Calculated properties

monoclinic HfO2, barium dopant on a hafnium site complexed with a fluorine dopant on an oxygen site, O site (3 × Hf, 2.04–2.14 Å), q = -3 by r2SCAN -> Bader charge of Hf (one atom 2.4 Å from the defect's centre, the lower in value of 2 sorts there) 2.14 e, Bader charge of Hf (one atom 2.4 Å from the defect's centre, the higher in value of 2 sorts there) 2.50 e, Bader charge of O (one atom 2.5 Å from the defect's centre) -1.28 e, Bader charge of O (one atom 2.7 Å from the defect's centre) -1.33 e, Bader charge of O (mean over 2 atoms 2.9 Å from the defect's centre, the lower in value of 2 sorts there) -1.32 e, Bader charge of O (one atom 2.9 Å from the defect's centre, the higher in value of 2 sorts there) -1.27 e
interstitial H in amorphous In-Ga-Zn oxide (In:Ga:Zn = 2:2:1), 168-atom sample no. 6, Fermi level at the conduction band minimum, against ½H2 by DD-PBE0 (remark: a learned potential made the glass; not checked against measurements) -> formation energy at the most stable site (charge -1, counting only the hydride at -1) -0.02 eV
4H-SiC [P6_3mc], magnesium dopant on a silicon site complexed with oxygen at an interstitial site, 4H polytype, charge +1, spin 1/2, on the quasi-cubic site of Si, about C1 symmetry, nucleus: Si with 4 C at 1.86 to 1.88 Å, 1.86 Å from the atom with the most spin, the higher in isotropic coupling's size of 2 such by HSE06 -> net spin on the atom (in its Voronoi cell) 0.001 electrons, net s spin on the atom (in its PAW sphere) -0.003 electrons, net p spin on the atom (in its PAW sphere) -0.006 electrons, net d spin on the atom (in its PAW sphere) 0.010 electrons
O interstitial near the amorphous HfO2/amorphous Al2O3 interface, distance to interface 1 = 5.8 Å, in a-HfO2, local coordination 3 Hf + 1 O at q = +2, 4 Hf at q = -2 by HISS (remark: one site in one model; includes a wider rearrangement of the stack; the defect moves or rebonds away from this site; not converged with the cell's size; its depth differs with its charge; the same calculation in HSE06 missed its lab check) -> effective correlation energy U (charge 0) 0.95 eV, effective correlation energy U (charge -1) -0.92 eV
amorphous In-Zn oxide (In:Zn = 2:1), O atom (bonded to 3 In and 1 Zn; to 2 In and 1 Zn without the defect; 2.82 Å from the defect) at interstitial H (charge +1; as a hydroxyl; nearest metals In at 2.5 Å, In at 2.6 Å, Zn at 2.7 Å, In at 2.8 Å and Zn at 2.9 Å) by HSE06 on r²SCAN geometries (remark: such values missed their lab check; a learned potential made the glass) -> quadrupole coupling C_Q of ¹⁷O 1.87 MHz
reaction Ir(hfac)(CO)2* → Ir(hfac)(CO)* + CO* on Ir(211) precovered with 1.1 hfac per nm², 1.82 nm² cell, hfac: hexafluoroacetylacetonate by rev-vdW-DF2 -> Ir-C distance in the transition state (breaking bond) 2.28 Å, magnitude of the transition state's imaginary frequency (rigid slab) 125 cm-1, net Bader charge on the adsorbate in the transition state -0.80 e, zero-point correction to the forward barrier -0.01 eV
Si [P6_3/mmc], hexagonal-diamond structure, in shear on (0001) along [1-100], other stresses relaxed by r2SCAN -> lowest phonon frequency (over a small supercell's wavevectors without the translations, negative if imaginary, at 24.5% shear strain) 1.95 THz
Ca solute atom in the [001]-tilt Σ5 (210) symmetric grain boundary of bcc Mo, most stable site, solute coverage of 1 atom per 0.89 nm² by r2SCAN -> shortest Ca-Mo distance from the solute 2.90 Å, Bader charge of the Ca solute 1.19 e, Voronoi volume of the Ca solute 20.0 Å³
reaction Rh(cod)(Cp)* → Rh(cyclo[CCHCHCHCH])(cod)* + H* on Rh(211) precovered with 7.9 NH per nm², 1.78 nm² cell, cod: 1,5-cyclooctadiene by harmonic transition-state theory on RPBE//rev-vdW-DF2 (remark: may be too fast, as any rise to the separated fragments isn't counted) -> log10 of the reaction probability per collision from the gas (300 °C, if the layer doesn't block it) -19.0
gaseous ZrCl3(OSiMe3), name: trichloro(trimethylsiloxo)zirconium by binary-encounter-Bethe (BEB) theory on G0W0 levels//ωB97X-D3(BJ) (remark: not checked against measurements) -> total electron-impact ionization cross section at 12 eV 0.233 Å², total electron-impact ionization cross section at 15 eV 3.37 Å², total electron-impact ionization cross section at 20 eV 10.3 Å², total electron-impact ionization cross section at 30 eV 19.6 Å², total electron-impact ionization cross section at 50 eV 26.8 Å², total electron-impact ionization cross section at 70 eV 28.2 Å²
aqueous [Te(C4H3O6)(OH)4]⁻ ion, octahedral, singlet, ligand bound by 2 alcohol O, protonated at carboxyl O; ligand, in any protonation state: L-tartrate by B3LYP-D4/C-PCM with no outer waters -> O-H bond length of the most positive H 0.976 Å, zero-point energy 355.0 kJ/mol, coordination number of Te 6
amorphous In-Zn oxide (In:Zn = 5:1), O atom (of a hydroxyl; neighbours Zn at 2.06 Å (which has 4 O), In at 2.21 Å (5 O), In at 2.46 Å (6 O); H at 0.972 Å; 0.97 Å from the defect) at an O vacancy holding two H (charge +2; as one H on metal and a hydroxyl; the missing O was bonded to 3 In; nearest metals In at 2.0 Å, In at 2.1 Å, In at 2.3 Å, Zn at 3.4 Å and In at 3.6 Å) by r2SCAN (remark: such values missed their lab check; a learned potential made the glass) -> quadrupole coupling C_Q of ¹⁷O -5.77 MHz, field-gradient asymmetry η 0.54
polar orthorhombic (Pca21) HfO2 with La on 12.5% of the cation sites and compensating vacancies on 3.12% of the O sites, (001) film at +2% biaxial strain, one quasi-random Hf28La4O62 cell by LDA (remark: not checked against measurements; the polar phase is strongly distorted) -> lattice constant a 5.315 Å, lattice constant b 5.150 Å, lattice constant c 5.031 Å
SiGe oxide etching by HF2⁻(aq) (cluster Ge(OH)3-OSiH3, Ge-O bond broken), 4 additional explicit water molecules, 1 M etchant, associative mechanism by r²SCAN-D4/SMD//B3LYP-D4 (remark: this method missed its lab check) -> Gibbs energy barrier at 25 °C (largest rise from the reactants or any minimum reached first) 35.1 kJ/mol, log10 of the Eyring rate per bond in s⁻¹ (25 °C, 1 mol/L of etchant) 6.6
adsorbate-free (100) surface of Si0.5Ge0.5 with p(2×2)-ordered tilted dimers, surface Ge atom (bonded to 2 Si and Ge, and to C of the adsorbate; 0.5 Å below the adsorbate-free surface's top heavy atom) beside intact adsorbed acetylacetone (enol), 0.82 nm⁻² coverage by HSE06 ΔSCF on r²SCAN+rVV10 geometries (remark: one random arrangement of the alloy; a 3p hole stands in for the 3d one) -> core-level Ge 3d5/2 binding energy (from the vacuum level of the adsorbate-free surface, calibrated to one measured line) 33.92 eV, core-level Ge 3d5/2 binding-energy shift (relative to the substrate's own line) -0.02 eV
amorphous Ga-Zn oxide (Ga:Zn = 1:1), O atom (bonded to 1 Ga and 2 Zn at 1.86 to 1.93 Å), defect-free, quenched sample 4 by HSE06 on r²SCAN geometries (remark: such values missed their lab check; a learned potential made the glass) -> quadrupole coupling C_Q of ¹⁷O 4.96 MHz
hydroxylated (101) face of α-cristobalite SiO2 with 4.9 OH nm⁻² present as single silanols, band of the antisymmetric deformation of CH3 bonded to N (the lower in wavenumber of 2 such; one mode per cell) at the reacting site before the step O-Hf(NEtMe)(OH)2* + H2O → O-Hf(OH)3* + HNEtMe (earlier: Hf(NEtMe)4 binds at O-H and loses NEtMe as HNEtMe, then H2O replaces the grafted group's NEtMe with OH, releasing HNEtMe (twice)), cell covering 1.6 square nanometres by rev-vdW-DF2 (remark: such values missed their lab check in r2SCAN+rVV10) -> harmonic wavenumber 1417 cm-1
bixbyite In2O3 [Ia-3], sulfur dopant on an oxygen site, q = 0, point group C1 by r2SCAN -> mean distance from S to 3 In neighbours (for the defect's S) 2.399 Å, net spin moment 0 μB
C on Si's site near the interface of nitrided SiO2 on the polar faces of 4H-SiC, 1.1 Å into the 4H-SiC from interface 2, the C face, (000-1), of 4H-SiC against nitrided SiO2, at a site bonded to 2 C + 2 N by HSE06 (remark: one site in one model; one charge is only metastable; its depth differs with its charge; this method missed its lab check) -> transition level above valence band of amorphous SiO2 (-3/-4) 6.17 eV, transition level below conduction band of amorphous SiO2 (-3/-4) 1.30 eV
ScAl [Pm-3m], free-standing 0.45 nm diameter [110] nanowire, 4 atoms per repeat, as Al2Sc2, 300 K, current along the wire by r2SCAN (remark: not checked against measurements; magnetic here, unlike the bulk, perhaps spuriously; functionals differ widely on its moments; gapped, so only thermal carriers conduct and the value is very unsure) -> ballistic conductance 0.0001 G₀, ballistic conductance per cross-sectional area 0.0001 ×10¹⁵ S/m², ratio to the bulk's ballistic conductance per area 0.0002, ratio to the bulk's conductivity (at the same constant relaxation time) 0.000
aqueous cleavage of the Si-N bond of Si(OPO(OH)2)(OH)2-NHSiH3 (a cluster model of nitride in phosphoric acid) by H3PO4 with H3O⁺, microsolvated by 3 additional H2O, c(preassociated etchant) = 1 mol/L, associative path by ωB97M-V/C-PCM//B3LYP-D4 (remark: this method missed its lab check; the change with temperature is unreliable; ωB97M-V's Si-N barriers are far below those from measured etch rates) -> log10 of the Eyring rate per bond in s⁻¹ (80 °C, 1 mol/L of preassociated etchant) 6.2, log10 of the Eyring rate per bond in s⁻¹ (160 °C, 1 mol/L of preassociated etchant) 5.2
ordered Mg0.125Zn0.875Se [F-43m], titanium at an interstitial site, ordered alloy by r2SCAN (remark: the spin is unsure; a lower state may be missing) -> local moment on the Ti atom (charge +1, in its PAW sphere) 1.96 μB
ZnInGaO4 [R3m], yttrium dopant on an indium site by DD-RSH-CAM (remark: the carriers may be the host's own; a charge may not be stable; a further charge may be stable) -> highest stable charge 1 e
Au on Si's site near the interface of pseudomorphic Si0.75Ge0.25 on Si(001), 2.1 Å deep in Si0.75Ge0.25, measured from interface 1, 4-fold coordinated by Si by HSE06 (remark: one site in one model) -> net spin moment (charge state -2) 1 μB, length of the Au atom's shortest bond, to Si (charge state -2) 2.371 Å, intrinsic atomic orbital (IAO) charge of the Au atom (charge state -2) 0.64 e, largest Hirshfeld spin of one atom, on Au (charge state -2) 0.20 μB